Computed values

Crystal; Symmetry; Theory; Theoretical E_g [eV]
Mg2CdAs2; P3m1; r2SCAN+rVV10; 0.88